- amorphous SiO2 with 4.1 OH per nm², reaction [C2H3O2]* + Mo(PhEt)2 → [C2H3O2]Mo(PhEt)* + PhEt (Mo(PhEt)2 = bis(ethylbenzene)molybdenum) at a full inhibitor layer of acetic acid (bound by AcOH + OH* → C2H3O2* + H2O; 3.4 per nm²), less one molecule per cell,, 1.45 nm² cell, gas at 10 Pa: transition-state theory on HSE06-D3(BJ)//r2SCAN+rVV10 (remark: not checked against measurements; from a constrained structure, not a true saddle; one patch of a glass that a learned potential made; the constraint may raise the top; the products lie above the transition state; the slab has a lower form; with estimated vibrations) log10 of the reactive sticking coefficient at 250 °C -17.9
- bare W(110), MoCl5 adsorbed on a full inhibitor layer of imidazole (bound by imidazole → C3H3N2* + ½ H2; 6.1 per nm²), 1.48 nm² cell: rev-vdW-DF2//r2SCAN+rVV10 (remark: not checked against measurements; the adsorbed precursor is ionized, so this holds only at about one per cell) E_ads of the molecule (negative = bound) -2.84 eV
- amorphous HfO2 with 6.7 × 10¹⁴ F atoms/cm², reaction Hf(NMe2)4 → Hf(NMe2)3* + NMe2* (Hf(NMe2)4 = tetrakis(dimethylamido)hafnium), 1.19 nm² cell, gas at 10 Pa: transition-state theory on HSE06-D3(BJ)//r2SCAN+rVV10 (remark: r2SCAN+rVV10 missed its lab check on sticking probabilities; a lower path may exist; one patch of a glass that a learned potential made; the product can fall back, so it assumes a further step that takes 1 s; the saddle may be that of another motion; the slab has a lower form) log10 of the site-normalised net rate (s⁻¹) at 150 °C, parallel reactions not considered 0.2, log10 of the site-normalised net rate (s⁻¹) at 250 °C, parallel reactions not considered 2.9, log10 of the site-normalised net rate (s⁻¹) at 350 °C, parallel reactions not considered 3.2, log10 of the site-normalised net rate (s⁻¹) at 450 °C, parallel reactions not considered 2.7
- bare Cu(111), tris(dimethylamino)silane adsorbed on a full inhibitor layer of aniline (bound by aniline → C6H6N* + ½ H2; 5.4 per nm²), less one molecule per cell,, 1.48 nm² cell: rev-vdW-DF2//r2SCAN+rVV10 (remark: not checked against measurements) E_ads of the molecule (negative = bound) -0.49 eV
- bare TiN(100), reaction [C2H5S2]* + Ru(tmm)(CO)3 → [C2H5S2]Ru(tmm)(CO)2* + CO (Ru(tmm)(CO)3 = tricarbonyl(trimethylenemethane)ruthenium) at a full inhibitor layer of 1,2-ethanedithiol (bound by ethanedithiol → C2H5S2* + ½ H2; 3.4 per nm²), 1.78 nm² cell: rev-vdW-DF2//r2SCAN+rVV10 (remark: not checked against measurements; its electronic state is in doubt; the reference layer relaxed to a lower form) reaction energy to the adsorbed products, relative to the separated reactants 0.60 eV, reaction energy from the separated reactants to the separated products 0.68 eV
- Ru (0001), bare, reaction SiC4H10* + SiC4H9* + H* → Si2C4H11* + C4H9* at a full inhibitor layer of butylsilane (bound by SiH3(nBu) → SiC4H10* + H2; 6.3 per nm²), 1.57 nm² cell: optB88-vdW//r2SCAN+rVV10 (remark: r2SCAN+rVV10 missed its lab check on layers' densities and losses; the products may lie far above their lowest places) energy change of reaction, with the products still adsorbed 1.96 eV